Computed values

The reaction B-N + HCl → B-Cl + H-N of one molecule with one B-N bond in amorphous sp² network of BN (at one 1.45 Å bond picked for a low transition state, with the attacked B bonded to 3 N, and the leaving N to 3 B at angles of 112° and 115° to the bond, with the molecule beside it, before it reacts) was studied in r2SCAN+rVV10 (remark: the glass is a bond-switching model), where its separation between the B under attack and the departing N equals 1.47 Å, its separation between the B under attack and the incoming molecule's Cl equals 3.30 Å, its r(Cl_mol···H_transferred) equals 1.34 Å and its distance of the transferred hydrogen atom from the leaving nitrogen atom equals 1.81 Å.